scheelite LiLuF4: calculated and measured properties

Lattice constant a
- calculated, PBE+D3: 5.143 Å
- calculated, B3LYP: 5.164 Å
- calculated, revPBE+D3: 5.171 Å
- calculated, DFT-PBEsol: 5.12 Å
- calculated, HSE06+D3: 5.086 Å
- calculated, PBE0: 5.133 Å
- calculated, DFT-HSE06: 5.138 Å
- calculated, DFT-r2SCAN: 5.11 Å
- calculated, BEEF-vdW: 5.216 Å
- calculated, r2SCAN0: 5.087 Å
- calculated, r2SCAN+rVV10: 5.084 Å
- calculated, vdW-DF3-opt2: 5.13 Å
- calculated, DFT (LDA): 5.021 Å
- calculated, DFT-PBE: 5.189 Å
- measured: 5.13 Å
- measured: 5.132 Å (scheelite type)

Band gap
- calculated, PBE+D3: 7.46 eV
- calculated, DFT (LDA): 7.03 eV
- calculated, LAK: 7.91 eV
- calculated, r2SCANh: 9.52 eV
- calculated, BEEF-vdW: 7.74 eV
- calculated, DFT-PBEsol: 7.29 eV
- calculated, PBE0: 10.74 eV
- calculated, DFT-HSE06: 10.06 eV
- calculated, vdW-DF2: 7.17 eV
- calculated, HISS+SOC: 11.09 eV
- calculated, DFT-r2SCAN: 8.04 eV
- calculated, r2SCAN+U: 8.04 eV
- calculated, DFT-PBE: 7.37 eV
- calculated, RPBE: 7.49 eV
- measured: 10.4 eV (scheelite, single crystal)
- measured: 11.0 eV (scheelite)

Density
- calculated, DFT-PBE: 5.97 g/cm³
- calculated, DFT-PBEsol: 6.219 g/cm³
- calculated, r2SCAN+rVV10: 6.33 g/cm³
- calculated, DFT-r2SCAN: 6.24 g/cm³
- calculated, r2SCAN0: 6.31 g/cm³
- calculated, r2SCAN+U: 6.24 g/cm³
- calculated, DFT-HSE06: 6.136 g/cm³
- calculated, PBE0: 6.14 g/cm³
- measured: 6.15 g/cm³
- measured: 6.186 g/cm³ (scheelite, 300 K)
- measured: 6.19 g/cm³ (scheelite, single crystal)

Lattice constant c
- calculated, PBE0: 10.58 Å
- calculated, BEEF-vdW: 10.77 Å
- calculated, DFT (LDA): 10.33 Å
- calculated, DFT-HSE06: 10.57 Å
- calculated, r2SCAN+D4: 10.5 Å
- calculated, vdW-DF-cx: 10.54 Å
- calculated, B3LYP: 10.64 Å
- calculated, DFT-PBEsol: 10.48 Å
- calculated, DFT-r2SCAN: 10.54 Å
- calculated, RPBE: 10.82 Å
- calculated, SCAN: 10.48 Å
- calculated, rVV10: 10.66 Å
- calculated, HSEsol: 10.45 Å
- calculated, AM05: 10.54 Å
- measured: 10.55 Å
- measured: 10.59 Å (scheelite type)

Lattice thermal conductivity at 300 K
- calculated, DFT-r2SCAN: 5.3 W/(m K)
- calculated, Boltzmann equation in r2SCAN: 5.3 W/(m K)
- calculated, Boltzmann equation in the hybrid HSE06: 4.8 W/(m K)
- measured: 6 W/(m K) (thermal conductivity, scheelite, 300 K)

Bulk modulus
- calculated, vdW-DF-cx: 86.1 GPa
- calculated, DFT-PBEsol: 88.9 GPa
- calculated, HSE06+D3: 94.3 GPa
- calculated, r2SCAN+D3: 95.8 GPa
- calculated, vdW-DF3-opt2: 89.7 GPa
- calculated, PBE0: 89 GPa
- calculated, RPBE: 71.8 GPa
- calculated, DFT-r2SCAN: 93 GPa
- calculated, DFT-PBE: 81.7 GPa
- calculated, DFT (LDA): 103 GPa
- calculated, PBE+D3: 86.7 GPa
- calculated, optB86b-vdW: 88.6 GPa
- calculated, DFT-HSE06: 88.3 GPa
- calculated, HSEsol: 93.7 GPa
- measured: 85 GPa (scheelite, 298 K, Birch-Murnaghan fit, synchrotron powder XRD)

Thermal expansion at 300 K
- calculated, DFT-r2SCAN: 12.9 10⁻⁶/K
- calculated, r2SCAN, quasi-harmonic to first order: 12.2 10⁻⁶/K
- measured: 13.6 10⁻⁶/K (along a, 300 K)
- measured: 10.8 10⁻⁶/K (along c, 300 K)